DFT results

the study of adsorption in HSE06 (starting from r2SCAN's structures) predicts that an ordered LiBaAs0.5P0.5(101) slab (space group #59) (slab: large) has a ΔE_ads(CO) at the HSE06 level of -0.54 eV.

r2SCANh predicts that rock-salt ZnO has an enthalpy of formation of -1.57 eV per atom. Experimentally, ZnO (zincite, P63mc) has a formation enthalpy of -348.3 kJ/mol (298 K).

r2SCAN gives AlTh2GeTe2 (space group Immm) a crystallographic density Dx of 8.20 g cm⁻³, a cohesive energy (E_coh) of 4.98 eV per atom and a N(EF) of 0.41 per eV per atom.

r2SCAN+rVV10 gives Na2LiBa4AgTe4F4 (space group #115) a crystallographic density Dx of 5.24 g cm⁻³, a formation energy with respect to competing phases of 22 meV per atom and a cohesive energy (E_coh) of 4.32 eV per atom.

r2SCAN+rVV10 predicts that Ba2Pb6La4V5S22 (space group #2) has an enthalpy of formation of -1.52 eV per atom.

r2SCAN predicts that NaAuCl4 (space group #36) has an enthalpy of formation of -1.00 eV per atom.

r2SCAN+rVV10 predicts that RbAu(OH)4 (space group #12) has a net spin moment of 0.00 μB per atom.

r2SCAN gives an interstitial N atom in Sc3Hf3Pd2Al4 (space group #216) a binding energy of a single interstitial N atom of 4.55 eV, a volume change on inserting one N atom of -0.1 Å³ and a change in total magnetization of the cell upon insertion of one N atom of -1.37 Bohr magnetons.

r2SCAN+rVV10 predicts that BaHfAs2 (space group #166) has an enthalpy of formation of -1.29 eV per atom.

HSE06 with spin-orbit coupling where it matters, at 300 K predicts that CaMg2Te3 (space group Pnnm) has a valence-band DOS effective mass md* from HSE06 of 0.87 m_e.

r2SCAN gives Zr8Ni9Si7 (space group #8) a crystallographic density Dx of 6.81 g cm⁻³, a formation energy with respect to competing phases of 27 meV per atom, a cohesive energy (E_coh) of 5.84 eV per atom and a N(EF) of 0.53 per eV per atom.

r2SCAN predicts that ScCo3Al6Si2 (space group #191) has an enthalpy of formation of -0.21 eV per atom.

r2SCAN gives the (101) surface of Ni4Zn2AlGe (space group I4/mmm) (no spin) a surface energy per unit area of 1.44 J/m2.

r2SCAN predicts that TiPt5Ga (space group #123) has a crystallographic density Dx of 16.53 g cm⁻³, a formation energy with respect to competing phases of -11 meV per atom, a cohesive energy (E_coh) of 5.91 eV per atom and a N(EF) of 0.34 per eV per atom.

the study of a defect in DD-RSH-CAM (with r2SCAN's lattice and size correction) gives an O-site vacancy in orthorhombic perovskite CaHfO3 a DD-RSH-CAM depth of the anion-vacancy donor level below the CBM of 2.18 eV and a deepest defect level from the nearest band edge (DD-RSH-CAM) of 3.13 eV.

PBE0 gives Ca24Mg7AuO32 (space group #12) a mean atomic volume of 12.8 Å³/atom.